DFT results

Within r2SCAN+rVV10 shifted to the HSE06 gap, Ba₂InSbTe₅ (Cmc2₁, No. 36) is found to have a refractive index along the a axis at 589 nm of 4.83, an index of refraction for b-polarized light (589 nm) of 3.46 and a refractive index along the c axis at 589 nm of 4.07.

Within r2SCAN shifted to the HSE06 gap, alpha-Al₂S₃ (P6₁, No. 169) is found to have a n(E ⊥ c) at 589 nm of 2.23 and a refractive index along the c axis at 589 nm of 2.27.

Within r2SCAN shifted to the HSE06 gap, CuGeO₃ (Pbam, No. 55) is found to have a refractive index along the a axis at 589 nm of 1.78, an index of refraction for b-polarized light (589 nm) of 1.87 and a refractive index along the c axis at 589 nm of 1.95.

C₁₀H₁₀BrClN₂OS (P-1, No. 2) was studied in r2SCAN+rVV10 shifted to the HSE06 gap, where its refractive index n at 33° from [010] (λ = 589 nm) equals 1.62, its refractive index at 589 nm in a direction 35° from the a axis equals 1.98 and its refractive index (589 nm, 16° from c) equals 2.16.

BeS (P-3m1, No. 164) was studied in r2SCAN+rVV10 shifted to the HSE06 gap, where its n(E ⊥ c) at 589 nm equals 2.20 and its refractive index along the c axis at 589 nm equals 2.18.

Sr8Fe2Ru2O13 (C2/m) was studied in r2SCAN+U shifted to the HSE06 gap, where its index of refraction for b-polarized light (589 nm) equals 2.20, its refractive index at 589 nm in a direction 5° from the a axis equals 2.55 and its refractive index at 589 nm nearly normal to the ab plane equals 2.59.

C3H5NO2SZn (P212121) was studied in r2SCAN+rVV10 shifted to the HSE06 gap, where its refractive index along the a axis at 589 nm equals 1.86, its index of refraction for b-polarized light (589 nm) equals 1.80 and its refractive index along the c axis at 589 nm equals 1.86.

FeO(SO₄) (C2/c, No. 15) was studied in r2SCAN+U shifted to the HSE06 gap, where its refractive index at 589 nm for light polarized almost perpendicular to the bc plane equals 2.18, its index of refraction for b-polarized light (589 nm) equals 2.48 and its refractive index (589 nm, 4° from c) equals 3.83.

Within r2SCAN shifted to the HSE06 gap, CeCd(AsO4)2 (I-4m2) is found to have a n(E ⊥ c) at 589 nm of 2.03 and a refractive index along the c axis at 589 nm of 2.16.

RbGeBr₃ (R3m, No. 160) was studied in r2SCAN+rVV10 shifted to the HSE06 gap, where its n(E ⊥ c) at 589 nm equals 2.65 and its refractive index along the c axis at 589 nm equals 2.62.

CsRhTeO6 (P312) was studied in r2SCAN shifted to the HSE06 gap, where its n(E ⊥ c) at 589 nm equals 2.12 and its refractive index along the c axis at 589 nm equals 2.10.

C₁₅H₁₄N₂OS₂ (P-1, No. 2) was studied in r2SCAN+rVV10 shifted to the HSE06 gap, where its refractive index at 589 nm in a direction 43° from the a axis equals 1.70, its refractive index (589 nm, 37° from c) equals 1.93 and its refractive index at 589 nm in a direction 48° from the a axis equals 2.19.

CaYAgTe₂Se (Cmcm, No. 63) was studied in r2SCAN+rVV10 shifted to the HSE06 gap, where its refractive index along the a axis at 589 nm equals 3.45, its index of refraction for b-polarized light (589 nm) equals 3.53 and its refractive index along the c axis at 589 nm equals 3.14.

Within r2SCAN shifted to the HSE06 gap, KAgB₂Cl₈ (R-3, No. 148) is found to have a n(E ⊥ c) at 589 nm of 1.75 and a refractive index along the c axis at 589 nm of 1.74.

Within r2SCAN+rVV10 shifted to the HSE06 gap, K₂MgGeTe₄ (I-42m, No. 121) is found to have a n(E ⊥ c) at 589 nm of 2.83 and a refractive index along the c axis at 589 nm of 3.15.

RaPb₂S₃ (Immm, No. 71) was studied in r2SCAN shifted to the HSE06 gap + spin-orbit coupling, where its refractive index along the a axis at 589 nm equals 3.71, its index of refraction for b-polarized light (589 nm) equals 4.12 and its refractive index along the c axis at 589 nm equals 3.61.

RbLaPuCl₆ (P-31c, No. 163) was studied in r2SCAN+rVV10 shifted to the HSE06 gap, where its n(E ⊥ c) at 589 nm equals 2.51 and its refractive index along the c axis at 589 nm equals 1.71.

Ba₂Cu₃O₆ (P2/m, No. 10) was studied in r2SCAN shifted to the HSE06 gap, where its refractive index at 589 nm nearly normal to the ab plane equals 2.17, its index of refraction for b-polarized light (589 nm) equals 1.94 and its refractive index at 589 nm in a direction 8° from the a axis equals 4.85.

Within r2SCAN shifted to the HSE06 gap, ordered Rb₀.₅Li₀.₅TbS₂ (Cmcm, No. 63) is found to have a refractive index along the a axis at 589 nm of 2.37, an index of refraction for b-polarized light (589 nm) of 2.31 and a refractive index along the c axis at 589 nm of 2.34.

LaCm₃O₄Br₄ (Amm2, No. 38) was studied in r2SCAN+rVV10 shifted to the HSE06 gap, where its refractive index along the a axis at 589 nm equals 2.14, its index of refraction for b-polarized light (589 nm) equals 2.14 and its refractive index along the c axis at 589 nm equals 2.08.

Cs3Mg2PuCl9 (P-3m1) was studied in r2SCAN+rVV10 shifted to the HSE06 gap, where its n(E ⊥ c) at 589 nm equals 2.02 and its refractive index along the c axis at 589 nm equals 1.92.

NaH₅P₂O₆ (Cc, No. 9) was studied in r2SCAN shifted to the HSE06 gap, where its refractive index at 589 nm in a direction 3° from the a axis equals 1.55, its index of refraction for b-polarized light (589 nm) equals 1.55 and its refractive index at 589 nm nearly normal to the ab plane equals 1.56.

Within r2SCAN shifted to the HSE06 gap, ordered Na₀.₅Li₀.₅TaS₂ (P-3m1, No. 164) is found to have a n(E ⊥ c) at 589 nm of 5.19 and a refractive index along the c axis at 589 nm of 2.94.

Within r2SCAN shifted to the HSE06 gap, HfTi2Ni4Sb4 (I-42m) is found to have a n(E ⊥ c) at 589 nm of 5.11 and a refractive index along the c axis at 589 nm of 4.80.